1. monoclinic HfO2 (space group P2_1/c, #14), substitutional Rh impurity at the Hf site (Rh_Hf), charge +1, spin 1, about C1 symmetry, nucleus: O with 1 Rh at 1.90 Å and 2 Hf at 2.12 Å, 1.9 Å from the atom with the most spin: r2SCAN on HSE06 geometries (remark: in a test radical the isotropic part was over 25% off the all-electron value) isotropic ¹⁷O hyperfine coupling a -9.06 MHz, axial ¹⁷O hyperfine coupling b (A∥ = a + 2b) -10.5 MHz